Simulation summary

Ni2TaGa (space group Fm-3m), (111) surface, ending in half a plane of Ga over Ni by r²SCAN -> directionally averaged tensile surface stress 1.7 N/m
KAuSe (space group Cmcm, no. 63), Au-on-K antisite defect ($\mathrm{Au_{K}}$), in the growth that favours it most by r2SCAN+rVV10 with HSE06 band edges -> E$_{f}$(q = 0, E$_{F}$ = E$_{VBM}$) 0.42 eV, E$_{f}$(q = -1, E$_{F}$ = E$_{VBM}$) 2.96 eV, E$_{f}$(q = -2, E$_{F}$ = E$_{VBM}$) 4.79 eV